When CaLaNi2Si4 in Amm2 (+3% biaxial strain in the (100) plane) is calculated with r²SCAN, the longest Si–neighbour distance in the first coordination sphere is 2.475 Å and the strain perpendicular to the (100) plane is -1.807 %.
We ran r²SCAN on Mn₂B₂Si in Cmmm (biaxial ε∥ = -2.4%, (001) plane) and found that its longest Si–neighbour distance in the first coordination sphere is 2.130 Å and its strain perpendicular to the (001) plane is 1.626 %.
We ran r²SCAN on RbSiH₂ in C2 (biaxial ε∥ = +1%, (100) plane) and found that its longest Si–neighbour distance in the first coordination sphere is 1.543 Å and its strain perpendicular to the (100) plane is -0.881 %.
When Cu₂SiS₃ in Cmc2₁ (biaxial ε∥ = -2%, (001) plane) is calculated with HSE, the longest Si–neighbour distance in the first coordination sphere is 2.244 Å and the strain perpendicular to the (001) plane is 1.174 %.